Crystal	Space group	Case	Functional	Result
Sn4Ge4SeTe7	Cm	-0.75% biaxial strain in the (100) plane	DFT-r2SCAN	ΔE vs. the undeformed cell 0.696 meV atom⁻¹; average in-plane stress (σxx + σyy)/2 (tensile > 0) -0.476 GPa
rhombohedral Pb3Ge3WO12	R3	+2% biaxial strain in the (0001) plane	DFT-PBEsol	ΔE vs. the undeformed cell 1.770 meV atom⁻¹; average in-plane stress (σxx + σyy)/2 (tensile > 0) 0.969 GPa
cubic Ag2O	Pn-3m	+1.2% shear strain between [001] and [110]	MACE-MPA-0+D3(BJ) (machine-learned potential)	ΔE vs. the undeformed cell -0.006 meV atom⁻¹; shear stress τ -0.004 GPa
trigonal Ga2TeSe	P-3m1	-1.2% uniaxial strain along [0001]	MACE-MPA-0+D3(BJ) (machine-learned potential)	ΔE vs. the undeformed cell 0.558 meV atom⁻¹; uniaxial stress σ (positive in tension) -0.558 GPa
tetragonal intermetallic Pd6AlBi	P4/mmm	-1.5% uniaxial strain along [001]	PET-MAD-S 1.6 (machine-learned potential)	ΔE vs. the undeformed cell 1.186 meV atom⁻¹; uniaxial stress σ (positive in tension) -1.584 GPa
In3Al2P5	R3m	+2.4% uniaxial strain along [0001]	GFN1-xTB (tight binding)	ΔE vs. the undeformed cell 4.376 meV atom⁻¹; uniaxial stress σ (positive in tension) 2.382 GPa
rhombohedral manganese hafnium oxide MnHfO3	R3c	-0.75% biaxial strain in the (0001) plane	SevenNet-l3i5 (machine-learned potential)	ΔE vs. the undeformed cell 1.215 meV atom⁻¹; average in-plane stress (σxx + σyy)/2 (tensile > 0) -2.103 GPa
FeSi-type RuSi	P213	-1.5% biaxial strain in the (001) plane	MACE-MPA-0 (machine-learned potential)	ΔE vs. the undeformed cell 6.075 meV atom⁻¹; average in-plane stress (σxx + σyy)/2 (tensile > 0) -5.073 GPa